Calculated properties

formula, space group, case, theory, remark, result
PtK2Cl4, "P4/mmm, No. 123", "Cl vacancy diffusion, ion charge: -1, path: the easiest", HSE06 on a learned potential's paths, -, migration barrier 0.49 eV
3C-SiC, "F-43m, No. 216", "diffusion of Si-site P via Si vacancies, 1+ charge state", r2SCAN meta-GGA, "With closed shells: In r2SCAN the search met a form with two or more host atoms on other elements' sites, 3.4 eV under the path's top; only the highest hops were relaxed with spin polarisation; At the saddle of hop 3, ⟨S²⟩ is above 1, so a quintet or higher spin is mixed in too; At the saddle of hop 3, a fresh start with opposite moments came out 0.11 eV below the relaxed run, with a largest force of 0.31 eV/Å", Em (along [1 0 0] and possibly other directions) 5.63 eV; highest TS energy among impurity hops 5.63 eV
wurtzite BeO, "P63mc, No. 186", "diffusion of O-site Cl via O vacancies, 1+ charge state", r2SCAN meta-GGA, only the highest hops were relaxed with spin polarisation, Em (along [1 2 0] and possibly other directions) 4.98 eV